Simulation summary

AgAl2Cu2 in R3m, #160 | PBE | density of states within about 0.2 eV of the Fermi level 0.307 states/eV per atom
CNRuW in P6_3mc, #186 | LAK | density of states within about 0.2 eV of the Fermi level 0.571 states/eV per atom
Pt5SiZn in P4/mmm, #123 | LDA (remark: doubtful) | density of states within about 0.2 eV of the Fermi level 0.619 states/eV per atom
AuLa in Cmcm, #63, ε_biax = -0.5% in the (001) plane | MS2 | density of states within about 0.2 eV of the Fermi level 0.712 states/eV per atom | mean Fermi velocity 4.456 10⁵ m/s
Ga2La in P6/mmm, #191 | LDA | density of states within about 0.2 eV of the Fermi level 0.581 states/eV per atom | mean Fermi velocity 4.365 10⁵ m/s
Br6ScV in P-31m, #162, -2% strain applied along the [1-100] axis | rVV10 | density of states within about 0.2 eV of the Fermi level 0.729 states/eV per atom | spin polarisation near the Fermi level 100 % | largest spin moment on one atom 1.824 μB | energy relative to the unstrained cell 1.003 meV/atom | uniaxial stress, positive in tension -0.555 GPa
PdPtPI in P3m1, on the lattice of PdPtAsI | LAK | density of states within about 0.2 eV of the Fermi level 0.717 states/eV per atom
Co2FePt2 in I4/mmm, #139 | RPBE | density of states within about 0.2 eV of the Fermi level 0.866 states/eV per atom | spin polarisation near the Fermi level -56.79 % | largest spin moment on one atom 2.810 μB
hafnium in Fm-3m, #225 | rev-vdW-DF2 | density of states within about 0.2 eV of the Fermi level 1.465 states/eV per atom | mean Fermi velocity 4.568 10⁵ m/s | shear modulus (Hill average) 48.38 GPa | Young's modulus (Hill average) 125.7 GPa | elastic constant C11 142.4 GPa | elastic constant C12 85.24 GPa; vs measured: Hf (P63/mmc): shear modulus = 56 GPa (293 K); Hf (hcp, P63/mmc): Young's modulus = 140 GPa (293 K)
N5Ta4W in P-6m2, #187, +2% strain applied along the [0001] axis | rev-vdW-DF2 | density of states within about 0.2 eV of the Fermi level 0.248 states/eV per atom | energy relative to the unstrained cell 8.979 meV/atom | uniaxial stress, positive in tension 13.27 GPa
N2TiW in P-3m1, #164, at 15 GPa | PBEsol | density of states within about 0.2 eV of the Fermi level 0.200 states/eV per atom
NiPtSi4Zr2 in Pm, #6, ε_biax = +2% in the (001) plane | PBE | density of states within about 0.2 eV of the Fermi level 0.326 states/eV per atom | energy relative to the unstrained cell 8.128 meV/atom | mean in-plane stress, positive in tension 4.146 GPa
B31 nickel monosilicide, at 4 GPa | PBEsol | density of states within about 0.2 eV of the Fermi level 0.232 states/eV per atom
C4NbTa2Ti in Cmmm, #65 | PBEsol | density of states within about 0.2 eV of the Fermi level 0.326 states/eV per atom
BiSbTi6 in P-6m2, #187 | PBE | density of states within about 0.2 eV of the Fermi level 1.501 states/eV per atom
BiMg in P-6m2, #187, (0001) plane strained biaxially by +2%, remaining dimensions unchanged | RPBE | density of states within about 0.2 eV of the Fermi level 0.535 states/eV per atom | mean Fermi velocity 9.793 10⁵ m/s